Calculated properties

[DFT (r2SCAN)] tetragonal barium magnesium gallium nitride (BaMg2Ga2N4) [P4/m]: net magnetic moment μ = 0.0 Bohr magnetons per atom
[hybrid DFT (HSE06)] tetragonal Bi6O6TeCl4 [I4/mmm]: net magnetic moment μ = 0.0 Bohr magnetons per atom
[DFT (r2SCAN)] rhombohedral calcium aluminum hafnium nitride (Ca2Al3Hf18N23) [R3m]: net magnetic moment μ = 0.0 Bohr magnetons per atom
[r²SCAN+rVV10] orthorhombic NH4In4I5 [Cmm2]: net magnetic moment μ = 0.0 Bohr magnetons per atom
[r²SCAN+rVV10] tetragonal copper zinc aluminum telluride (CuZn2AlTe4) [I-42m]: net magnetic moment μ = 0.0 Bohr magnetons per atom
[r²SCAN+U] monoclinic manganese palladium oxide (MnPdO4) [P21/c]: net magnetic moment μ = 0.0 Bohr magnetons per atom
[DFT (r2SCAN)] α-ThSi2-type CaSi2: net magnetic moment μ = 0.0 Bohr magnetons per atom
[DFT (r2SCAN)] tetragonal iron nickel hydride (Fe2NiH) [I4/mmm]: net magnetic moment μ = 1.5 Bohr magnetons per atom
[DFT (r2SCAN)] cubic palladium silver phosphide (Pd6Ag2P) [Fm-3m]: net magnetic moment μ = 0.0 Bohr magnetons per atom
[DFT (r2SCAN)] rhombohedral La9BiP6S2 [R-3]: net magnetic moment μ = 0.0 Bohr magnetons per atom
[r²SCAN+rVV10] Cs2AgVSe4 [Fddd]: net magnetic moment μ = 0.0 Bohr magnetons per atom
[r²SCAN+rVV10] rhombohedral aluminum titanium nitride (AlTiN2) [R-3m]: net magnetic moment μ = 0.0 Bohr magnetons per atom
[DFT (r2SCAN)] hexagonal copper arsenide (Cu3As) [P63cm]: net magnetic moment μ = 0.0 Bohr magnetons per atom
[DFT (r2SCAN)] orthorhombic thallium copper scandium sulfide (TlCu3Sc2S5) [Cmcm]: net magnetic moment μ = 0.0 Bohr magnetons per atom
[DFT (r2SCAN)] orthorhombic ordered GaTa0.5Nb1.5O6 [Cmmm]: net magnetic moment μ = 0.0 Bohr magnetons per atom
[DFT (r2SCAN)] cubic cobalt gallium oxide (Co3Ga3O8) [P4332]: net magnetic moment μ = 0.0 Bohr magnetons per atom